- amorphous InGaZnO₄, Ga atom (neighbours O at 1.81, 1.81 and 1.84 Å; nearest metal Ga at 2.99 Å; 1.78 Å from the defect) at an O vacancy (charge +1; the missing O was bonded to 2 Ga and 1 Zn; nearest metals Ga at 1.7 Å, Ga at 1.8 Å, Zn at 2.0 Å, In at 3.7 Å and Zn at 3.8 Å): HSE06 on r²SCAN geometries (remark: a learned potential made the glass; this form is never the stable one in HSE06) net s spin on the atom (in its PAW sphere) 0.040 electrons, net p spin on the atom (in its PAW sphere) 0.054 electrons, net d spin on the atom (in its PAW sphere) 0.013 electrons